low-density amorphous InGaZnO4 (5.24 g/cm³), O atom (bonded to 1 In, 1 Ga and 1 Zn at 1.85 to 2.21 Å), defect-free, quenched sample 1 by HSE06 on r2SCAN geometries (remark: such values missed their lab check; a learned potential made the glass) => ¹⁷O C_Q 5.17 MHz
amorphous In-Ga-Zn oxide (In:Ga:Zn = 2:1:1), O atom (bonded to 3 In and 1 Zn; 3.95 Å from the defect) at an O vacancy holding one H (charge +1; as H on metal; the missing O was bonded to 2 In and 1 Ga; nearest metals In at 2.1 Å, In at 2.4 Å, Zn at 2.6 Å, Ga at 2.7 Å and Zn at 3.1 Å) by HSE06 on r2SCAN geometries (remark: such values missed their lab check; a learned potential made the glass) => ¹⁷O C_Q -2.68 MHz
amorphous 1:3:2 indium-gallium-zinc oxide, O atom (bonded to 3 Ga and 1 Zn; 3.50 Å from the defect) at interstitial H (charge -1; as H on metal; nearest metals In at 1.8 Å, Ga at 2.7 Å, Ga at 2.7 Å, Zn at 2.8 Å and Zn at 2.9 Å) by r2SCAN (remark: such values missed their lab check; a learned potential made the glass; usually not the lowest form at this charge) => ¹⁷O C_Q -2.46 MHz, EFG tensor asymmetry 0.51
amorphous In-Ga-Zn oxide (In:Ga:Zn = 1:3:6), O atom (bonded to 4 Zn; 3.81 Å from the defect) at interstitial H (charge -1; as a hydroxyl; nearest metals Zn at 2.4 Å, Zn at 2.5 Å, Zn at 2.6 Å, Ga at 2.6 Å and Zn at 3.0 Å) by HSE06 on r2SCAN geometries (remark: such values missed their lab check; a learned potential made the glass; metals trap two of the electrons, and in HSE06 such forms are almost never as stable as charge +1; includes a lasting rearrangement of the glass) => ¹⁷O C_Q 2.52 MHz
amorphous 4:2:3 indium-gallium-zinc oxide, O atom (bonded to 1 In, 1 Ga and 1 Zn at 1.80 to 2.14 Å), defect-free, quenched sample 6 by r2SCAN with semicore states (remark: such values missed their lab check; a learned potential made the glass) => ¹⁷O C_Q 4.01 MHz
amorphous Ga-Zn-O with Ga:Zn = 5:1, O atom (bonded to 2 Ga and 1 Zn; 3.03 Å from the defect) at an O vacancy holding one H (charge +1; as H on metal; the missing O was bonded to 2 Ga and 2 Zn; nearest metals Ga at 1.9 Å, Zn at 2.0 Å, Zn at 2.3 Å, Ga at 2.4 Å and Ga at 3.2 Å) by r2SCAN (remark: such values missed their lab check; a learned potential made the glass) => ¹⁷O C_Q 3.57 MHz, EFG tensor asymmetry 0.68